Computed values

## ZnTe:Br (F-43m, N_Br = 5.6×10²⁰ cm⁻³, 3.12% of Te sites), periodic array of neutral dopants, at the undoped r2SCAN+rVV10 lattice, no spin-orbit coupling
TASK on r²SCAN geometries results
remark: not checked against measurements
height of the L valley above the bottom of the conduction band in the pure host: 0.259 eV
change in L-valley energy upon doping, measured from the conduction band edge: 0.200 eV

## GaAs (F-43m) with Tl on 1.56% of the Ga sites (3.4×10²⁰ cm⁻³), periodic array of neutral dopants, at the undoped r2SCAN lattice, no spin-orbit coupling
LAK on r²SCAN geometries results
remark: not checked against measurements
height of the L valley above the bottom of the conduction band in the pure host: 0.271 eV
change in L-valley energy upon doping, measured from the conduction band edge: 0.000 eV

## In-doped ZnTe (F-43m, 6.25% of Zn sites substituted, 1.1×10²¹ cm⁻³), periodic array of neutral dopants, at the undoped r2SCAN+rVV10 lattice, no spin-orbit coupling
LAK on r²SCAN geometries results
remark: not checked against measurements; its carriers are neither clearly free nor bound
height of the L valley above the bottom of the conduction band in the pure host: 0.256 eV